First-principles data

According to r2SCAN+rVV10, monoclinic Ge2I6Sr (space group C2/m) (biaxially strained by +2% in the (001) plane) has an E_strain of 2.211 meV/atom and a mean in-plane stress (negative in compression) of 0.480 GPa. According to PET-OMat-S (machine-learned potential), monoclinic Cd5S2Te4Zn (space group Cm) (biaxially strained by -1.5% in the (001) plane) has an E_strain of 3.431 meV/atom and a mean in-plane stress (negative in compression) of -1.176 GPa. At the GFN1-xTB (tight binding) level, Si4CSn3 (space group Pmm2) (+2% biaxial strain in the (001) plane, other dimensions held) shows an E_strain of 8.986 meV/atom and a mean in-plane stress (negative in compression) of 3.305 GPa. At the PBEsol level, In6P4AsSb (space group P3m1) (-3% biaxial strain in the (0001) plane) shows an E_strain of 19.40 meV/atom and a mean in-plane stress (negative in compression) of -3.760 GPa. At the MACE-MPA-0 (machine-learned potential) level, tetragonal Hf-Mn-Pd compound Hf3MnPd12 (space group P4/mmm) (under +3% shear between [001] and [110]) shows an E_strain of 4.658 meV/atom and a shear stress of 3.104 GPa. At the MACE-MPA-0 (machine-learned potential) level, monoclinic Au4Ge3SiY4 (space group Cm) (biaxially strained by +1.2% in the (010) plane) shows an E_strain of 2.597 meV/atom and a mean in-plane stress (negative in compression) of 1.628 GPa. According to SevenNet-l3i5 (machine-learned potential), AlB2-type CrB2 (space group P6/mmm) (+1% uniaxial strain along [0001], other dimensions held) has an E_strain of 0.941 meV/atom and a uniaxial stress (tension positive) of 3.919 GPa. At the PET-OMat-S (machine-learned potential) level, rhombohedral Ag-In-Sn-Bi compound Ag3InSnBi (space group R3) (under +3% shear between [0001] and [1-100]) (remark: doubtful: the cells may differ in a second way, such as a distortion that only some of them made, so their differences needn't come from the stated change) shows an E_strain of -0.001 meV/atom and a shear stress of 0.163 GPa. At the CHGNet 0.3.0 (machine-learned potential) level, InNZr2 MAX phase (+1% axial strain along [0001] at fixed cross-section) shows an E_strain of 0.535 meV/atom and a uniaxial stress (tension positive) of 0.928 GPa. According to PET-MAD-S 1.6 (machine-learned potential), monoclinic Ta-Nb-Mo compound TaNb2Mo3 (space group P2/m) (biaxially strained by -1% in the (001) plane) has an E_strain of 2.207 meV/atom and a mean in-plane stress (negative in compression) of -2.099 GPa. According to MACE-MPA-0 (machine-learned potential), cubic manganese ruthenium rhodium germanide MnRuRhGe (space group F-43m) (biaxially strained by -1% in the (001) plane) has an E_strain of 2.107 meV/atom and a mean in-plane stress (negative in compression) of -2.364 GPa. At the EAM (force field) level, Co3CuNi4 (space group Cm) (+1.5% biaxial strain in the (001) plane) shows an E_strain of 4.876 meV/atom and a mean in-plane stress (negative in compression) of 4.536 GPa. According to SevenNet-0 (machine-learned potential), L12 FePt3 (biaxially strained by +1.6% in the (001) plane) (remark: not the ground state) has an E_strain of 3.836 meV/atom and a mean in-plane stress (negative in compression) of 2.600 GPa. At the PET-MAD-S 1.6 (machine-learned potential) level, stannite-type Cu2GeS4Zn (under +1.5% shear between [001] and [100]) shows an E_strain of 0.461 meV/atom and a shear stress of 0.619 GPa. According to EAM (force field), tetragonal Zr-Au compound ZrAu4 (space group I4/m) (biaxially strained by +1% in the (001) plane) has an E_strain of 0.203 meV/atom and a mean in-plane stress (negative in compression) of 0.116 GPa. At the PET-OMat-S (machine-learned potential) level, Pt2Al (space group Pnma) (+0.5% biaxial strain in the (100) plane) shows an E_strain of 0.720 meV/atom and a mean in-plane stress (negative in compression) of 1.532 GPa. According to PBEsol, rhombohedral Cd-Au-Zn compound Cd2AuZn3 (space group R-3m) (biaxially strained by -1% in the (0001) plane) (remark: doubtful) has an E_strain of 1.780 meV/atom. At the r2SCAN+rVV10+SOC level, orthorhombic Fr-Rb-Cu compound Fr3RbCu4 (space group Pmmm) (biaxially strained by -0.5% in the (001) plane) shows an E_strain of 0.160 meV/atom and a mean in-plane stress (negative in compression) of -0.134 GPa. At the PET-OMat-S (machine-learned potential) level, MgV2O5 (space group Cmcm) (+2.4% uniaxial strain along [001], other dimensions held) shows an E_strain of 3.278 meV/atom and a uniaxial stress (tension positive) of 3.284 GPa. According to r2SCAN+D4, tetragonal Ba2Br2MgS2 (space group I4/mmm) (biaxially strained by +3.6% in the (001) plane) (remark: doubtful: the reference from which the result counts may be unsound) has an E_strain of 15.46 meV/atom. At the SevenNet-l3i5 (machine-learned potential) level, V11Mo (space group Immm) (+0.75% uniaxial strain along [010]) shows an E_strain of 0.367 meV/atom and a uniaxial stress (tension positive) of 1.141 GPa. At the PET-OMAD-S (machine-learned potential) level, orthorhombic Al7InN2P6 (space group Pmm2) (uniaxially strained by +1.2% along [010]) shows an E_strain of 1.119 meV/atom and a uniaxial stress (tension positive) of 1.653 GPa. At the SevenNet-0 (machine-learned potential) level, trigonal B6Bi3PSb2 (space group P3m1) (uniaxially strained by +1.6% along [1-100]) shows an E_strain of 1.505 meV/atom and a uniaxial stress (tension positive) of 1.641 GPa. According to SevenNet-0+D3(BJ) (machine-learned potential), tetragonal Cl4HLi5 (space group I4/mmm) (uniaxially strained by +1% along [110]) has an E_strain of 0.279 meV/atom and a uniaxial stress (tension positive) of 0.596 GPa.